Computed values

Within r2SCAN+rVV10//rev-vdW-DF2, the reaction TiCpCl3* + Si* → TiCpCl2* + SiCl* on Si/Ti-terminated Ti5Si3(0001) (remark: the same calculation in rev-vdW-DF2 missed its lab check; run without spin, with rev-vdW-DF2's change with spin added; the program warned about an electronic state) is found to have an activation barrier from the separately adsorbed reactants of 1.61 eV.
one Cl atom on a free-standing trigonal prismatic (1H) MoS2 monolayer with one top-plane S atom removed (where it lands from above) was studied in HSE06-D3(BJ) on r2SCAN+rVV10 geometries, where its net spin moment equals 1 μB and its theoretical gap between the filled and empty levels at Γ (in a periodic sheet of 80 atoms) equals 1.05 eV.
A Cr dopant on an Al site in aluminum nitride (net spin 3 μB at charge 0 and 4 μB at charge -1) was studied in HSE06 hybrid DFT, where its mass-weighted displacement ΔQ between the charge states (0/-1) equals 1.03 amu^½ Å and its largest displacement of an atom between the charge states (0/-1) equals 0.13 Å.
Within r2SCAN meta-GGA, As on Si's site next to a vacancy of Si in 4H-SiC (P63mc) (4H polytype, charge -3, on the Si site with 4 C at 1.88 to 1.89 Å and the Si site with 4 C at 1.89 to 1.90 Å) is found to have a Bader charge of Si (mean over 2 atoms 3.4 Å from the defect's centre) of 2.75 e, a Bader charge of C (one atom 3.4 Å from the defect's centre) of -2.63 e, a Bader charge of Si (mean over 3 atoms 4.0 Å from the defect's centre) of 2.75 e and a Bader charge of Si (one atom 4.5 Å from the defect's centre) of 2.74 e.
Within optB86b-vdW on r2SCAN geometries, Ni diffusion by exchange with a vacancy in ScAl (Pm-3m) (on Al's site, paired with a vacancy of Al) (remark: not checked against measurements) is found to have a solute-vacancy binding energy (positive if they attract) of 0.19 eV.
an intermediate of the gas-phase reaction Hf(N(CH3)2)4 + Si(NH2)4 → Hf(N(CH3)2)3(NH2) + Si(NH2)3(N(CH3)2) (singlet, with both the old and the new bonds; second reactant: a molecular model of an amino group; surface modeled: silicon nitride) was studied in ωB97M-V//ωB97X-D3(BJ) (remark: not checked against measurements), where its enthalpy at 298 K relative to the separated reactants equals -79.4 kJ/mol.
Within transition-state theory on RPBE with PBEsol's prefactor, an isolated Cl adatom on Pd(111) (remark: the same calculation in r2SCAN+rVV10 missed its lab check on barriers; the slab's magnetism may be an artefact; only a scale, as the barrier is under 3 kT) is found to have a rate per path of hopping in the easiest direction (250 °C) of 1.8e+11 s⁻¹ and a rate per path of hopping in the easiest direction (400 °C) of 3.5e+11 s⁻¹.
The band of the antisymmetric C-H stretch of CH2 bonded to two Ir (one mode per cell) at the reacting site after the step Me* → CH2* + H* (earlier: Me is adsorbed alone) on bare (111)-oriented Ir (1.0 nm² cell) was studied in r2SCAN+rVV10 (remark: other bonds also changed, which the equation doesn't show; the product may have lower forms), where its mean length of the stretching bonds equals 1.095 Å and its Cartesian force constant between the bond's two atoms (along the bond) equals 29.8 eV/Å².
Within r2SCAN+rVV10 with HSE06 band edges, a Sb dopant on a Cd site in ordered Mg0.75Cd0.25Te (P-43m) (an ordered alloy) is found to have a lowest stable charge of -1 e.
the reaction NiCp(NO)* → Ni(NO)* + (Cp)* on Al/Ni-terminated NiAl(110) precovered with 4.3 C2H5 per nm² (0.94 nm² cell) was studied in harmonic transition-state theory on r2SCAN+rVV10//rev-vdW-DF2 (remark: the same calculation in rev-vdW-DF2 missed its lab check on clean surfaces' barriers; the layer rearranges into a higher form than its reference, and a lower one may exist; a lower path may have been missed; only an estimate, as no saddle converged; may be too fast, as any rise to the separated fragments isn't counted), where its log10 of the forward rate constant in s⁻¹ (200 °C) equals -12.4, its log10 of the forward rate constant in s⁻¹ (300 °C) equals -7.7, its log10 of the forward rate constant in s⁻¹ (400 °C) equals -4.5 and its log10 of the reaction probability per collision from the gas (300 °C, if the layer doesn't block it) equals -4.6.
Within HISS, a N dopant on an O site in cubic scandium oxide (net spin 1 μB at charge +4 and 2 μB at charge +3, in a metastable form at charge +3) (remark: it has rearranged away from the named sites; one charge is never the lowest (negative U); a lower electronic state was found; such barriers missed their lab check, and real ones can be far lower) is found to have a Marcus capture barrier (electron capture at charge +4) of 0.42 eV, a classical capture barrier from the configuration-coordinate curves (hole capture at charge +3) of 1.62 eV and a Marcus capture barrier (hole capture at charge +3) of 1.47 eV.
Within r2SCAN molecular dynamics, one impact of a neutral 25 eV Br atom on bromine-terminated silicon (100) in the 2×1 reconstruction (one Br at each end of every dimer) (incident along the normal, on a line that passes 0.93 Å from Br 2.1 Å above the top and 0.70 Å from Si at the top, slab at 0 K, depths below the host's highest atom, negative above it) (remark: one trajectory, not a mean) is found to have a distance from the projectile to its nearest atom (at 1.2 fs) of 4.02 Å, a distance from the projectile to its nearest atom (at 9.2 fs) of 3.41 Å, a distance from the projectile to its nearest atom (at 17.3 fs) of 2.81 Å, a distance from the projectile to its nearest atom (at 25.4 fs) of 2.23 Å, a distance from the projectile to its nearest atom (at 34.1 fs) of 1.76 Å and a distance from the projectile to its nearest atom (at 37 fs) of 1.70 Å.
A Cl atom (in Cl3Si; bonded to Si, and to La of the surface; one of 3 alike) of reacted SiCl4 (split into Cl3Si (on La and O) and Cl (on La)) on clean (0001) surface of hexagonal La2O3 (coverage 0.83 per nm²) was studied in r2SCAN ΔSCF on r2SCAN+rVV10 geometries (remark: not checked against measurements; other products may be lower; a little less sure, as it converged slowly), where its core-level Cl 2p3/2 binding-energy shift (relative to Cl bonded to Si in gaseous SiCl4) equals -1.39 eV and its final-state (screening) part of the Cl 2p3/2 shift (relative to Cl bonded to Si in gaseous SiCl4) equals -1.06 eV.
Within DD-r2SCAN, a Ga dopant on an Al site paired with a C dopant on an O site in alpha-alumina (R-3c) (in its lowest form at each charge) (remark: the supercell may bias an open shell's anisotropy; not checked against measurements) is found to have a slope of the formation energy with tensile biaxial strain in the (001) plane (charge 0) of -182 meV/%, a slope of the formation energy with tensile strain under uniaxial stress along [100] (charge 0, minimum over orientations) of -82 meV/% and a slope of the formation energy with tensile strain under uniaxial stress along [100] (charge 0, maximum over orientations) of -44 meV/%.
the oxygen vacancy near the interface of nitridation-treated SiO2 on the polar surfaces of 4H-SiC (0.4 Å into the amorphous SiO2 from interface 1, the Si face, (0001), of 4H-SiC against nitrided SiO2, total charge 0, reaction: Si-Si + NH3 → Si-NH2 + H-Si) was studied in r2SCAN+rVV10 (remark: one path at one site in one model; an end point may not be fully relaxed; may include a change elsewhere in the stack; the path dips below its start; not checked against measurements), where its energy of the initial state relative to the neutral site alone and NH3 in the gas equals -0.21 eV.
An N atom (bonded to 2 C and Hf; one of 2 alike) of intact adsorbed Hf(NMe2)4 on bare (111) slab of bixbyite-phase In2O3 (coverage 0.56 per nm²) was studied in PBEsol ΔSCF on r2SCAN+rVV10 geometries (remark: not checked against measurements), where its core-level N 1s binding-energy shift (relative to N bonded to 2 C and Hf in gaseous Hf(NMe2)4) equals -0.02 eV.
Within r2SCAN ΔSCF on r2SCAN+rVV10 geometries, an N atom (in C10H31N5Ta; bonded to H, 2 C and Ta) of reacted Ta(NMe2)5 (turned into C10H31N5Ta (with H from the slab, on O)) on (101) face of alpha-cristobalite SiO2 carrying 4.9 hydroxyls per square nanometre as single silanols (coverage 0.61 per nm²) (remark: not checked against measurements; other products may be lower) is found to have a core-level N 1s binding-energy shift (relative to N bonded to 2 C and Ta in gaseous Ta(NMe2)5, a mean over 5 such atoms) of 2.24 eV, an initial-state part of the N 1s shift (relative to N bonded to 2 C and Ta in gaseous Ta(NMe2)5, a mean over 5 such atoms) of 2.17 eV and a final-state (screening) part of the N 1s shift (relative to N bonded to 2 C and Ta in gaseous Ta(NMe2)5, a mean over 5 such atoms) of 0.07 eV.
O penetration into TiSi(210) (Si/Ti termination) (axes b < c < a, 1.0 O atoms/nm², from its most stable site up to 2.15 Å deep to that 2.15 to 4.3 Å deep) was studied in RPBE on rescaled rev-vdW-DF2 geometries (remark: not checked against measurements; a host atom moved far off its site), where its overall barrier (without zero-point energy) equals 1.09 eV.
Ba on Hf's site next to Ti on Hf's site in monoclinic HfO2 (P21/c) (in its lowest form at each charge) was studied in r2SCAN meta-GGA (remark: not checked against measurements), where its transition level above valence band (-2/-3) equals 4.02 eV, its pressure coefficient of the transition level's height above the valence band (-2/-3) equals 20 meV/GPa and its pressure coefficient of the transition level's depth below the conduction band (-2/-3) equals -14 meV/GPa.
The reaction OMe* + H* → MeOH (ligand's removal by adsorbed hydrogen; following MeOH → OMe* + H*) on Co(0001) surface, no adsorbates or surface termination groups (0.84 nm² cell) was studied in r2SCAN+rVV10, where its Bader charge of the reacting O atom at the transition state equals -1.14 e and its Bader charge of the reacting H atom at the transition state equals 0.22 e.
Within HSE06 on r2SCAN geometries, bulk InAs (F-43m) in which 3.12% of the arsenic sites are occupied by tin (impurity density 5.6×10²⁰ cm⁻³) (periodic array of neutral dopants, at the undoped r2SCAN+rVV10 lattice, no spin-orbit coupling) (remark: not checked against measurements) is found to have a shift of the valence band edge on doping (aligned at the host's cores) of 0.217 eV, a spectral weight kept by the valence band edge of 80 %, a share of the valence band edge on Sn of 12 %, a shift of the conduction band edge on doping (aligned at the host's cores) of 0.097 eV, a spectral weight kept by the conduction band edge of 97 % and a share of the conduction band edge on Sn of 1.2 %.
A Re dopant on a Zr site in ordered Hf0.5Zr0.5O2 (P-1) (an ordered alloy) was studied in DD-RSH-CAM (remark: spin-orbit coupling matters here, and is left out; less sure for a partly filled d or f shell), where its transition level above valence band (+3/+2) equals 1.76 eV, its transition level below conduction band (+3/+2) equals 4.77 eV, its transition level above valence band (+2/+1) equals 2.32 eV, its transition level below conduction band (+2/+1) equals 4.20 eV, its transition level above valence band (+1/0) equals 3.36 eV and its transition level below conduction band (+1/0) equals 3.17 eV.
Within DFT-LDA, a superlattice of alternating (100) layers of anatase TiO2 and GeO2 (2 and 1 cation planes in turn, stress-free, space group Imma, the ideal anatase cell's axes) (remark: the same calculation in r2SCAN+rVV10 missed its lab check) is found to have a soft-mode frequency along a of 185 cm-1, a soft-mode frequency along b of 287 cm-1, a soft-mode frequency along c of 149 cm-1, a soft-mode share of the ionic permittivity along a of 0.24, a soft-mode share of the ionic permittivity along b of 0.62 and a soft-mode share of the ionic permittivity along c of 0.11.
Within r2SCAN+rVV10, GaN(10-10) with one OH on each top Ga and one H on each top N, after adsorption of 2.0 HF per nm² (0.99 nm² cell) (remark: a rebuilt layer, which a real surface needn't reach) is found to have a mean Bader charge before the modification (lifted surface N bonded to 1 H of the added atoms) of -1.51 e and a mean Bader charge after the modification (lifted surface N bonded to 1 H of the added atoms) of -1.22 e.
Within r2SCAN with semicore states, an O atom (bonded to 3 In and 1 Ga at 1.98 to 2.29 Å) in amorphous In-Ga-Zn oxide (In:Ga:Zn = 3:2:1) (defect-free, quenched sample 3) (remark: such values missed their lab check; a learned potential made the glass) is found to have a quadrupole coupling C_Q of ¹⁷O of 3.22 MHz.
Within r2SCAN meta-GGA, F diffusion along the Σ3 (112)[1-10] symmetric tilt grain boundary in bcc Mo (remark: this method missed its lab check) is found to have a migration barrier of the interstitial F (along [1-10]) of 0.86 eV and a migration barrier of the interstitial F (along [11-1]) of 1.01 eV.
Within G0W0@ωB97X-D3(BJ)//ωB97X-D3(BJ), gaseous IrCp(py) (name: (cyclopentadienyl)(pyridine)iridium) (remark: not checked against measurements) is found to have a binding energy of occupied level 13 (counted from the highest, with levels of like energy grouped) of 15.1 eV, a binding energy of occupied level 14 (counted from the highest, with levels of like energy grouped) of 16.2 eV, a binding energy of occupied level 15 (counted from the highest, with levels of like energy grouped) of 17.3 eV, a binding energy of occupied level 16 (counted from the highest, with levels of like energy grouped) of 18.0 eV, a binding energy of occupied level 17 (counted from the highest, with levels of like energy grouped) of 18.3 eV and a binding energy of occupied level 18 (counted from the highest, with levels of like energy grouped) of 19.4 eV.
Within rev-vdW-DF2, Rh in place of one Cu atom 2.1 Å below the Cu(111) surface (remark: this method missed its lab check on pure metals) is found to have a substitution energy (Rh taken from solid Rh, Cu returned to solid Cu) of 0.10 eV and a segregation energy (from the like site 4.1 Å deep, negative if this site is favored) of 0.16 eV.
Within r2SCAN meta-GGA, an additional cobalt atom in the amorphous Si4O5N2 matrix (charge 0, mean over cells) (remark: not checked against measurements; a learned potential made the glass; charge or spin leaves the guest in some cells; an electronic state is unsure; a lower path may be missing) is found to have a barrier to migrate 10 Å from its lowest site of 2.19 eV.
Al(CH3)3 on the (101) face of Al/Cu-terminated θ-CuAl2 was studied in RPBE//rev-vdW-DF2 (remark: the same calculation in rev-vdW-DF2 missed its lab check; some starts fell apart, so it may be short-lived), where its adsorption energy (negative if bound) equals -0.03 eV and its formation energy (against Al(s), CH4(g) and H2(g)) equals 2.07 eV.
Within DD-PBE0 on HSE06 geometries, a Mg dopant on a Si site paired with a B dopant on a Si site in β-silicon nitride (charge -2, spin 1/2, about Cs symmetry, nucleus: Si with 4 N at 1.73 to 1.77 Å, 3.19 Å from the atom with the most spin, mean of 2 alike) is found to have a net spin on the atom (in its Voronoi cell) of 0.000 electrons.
Within optB88-vdW//rev-vdW-DF2, the reaction CO2* → CO* + O* on Rh(111) precovered with 9.9 O per nm² (1.01 nm² cell) (remark: the same calculation in rev-vdW-DF2 missed its lab check on clean surfaces' barriers; the layer rearranges into a higher form than its reference, and a lower one may exist; the search may have missed a lower arrangement of the layer) is found to have a reverse activation barrier from the separately adsorbed products of 1.11 eV.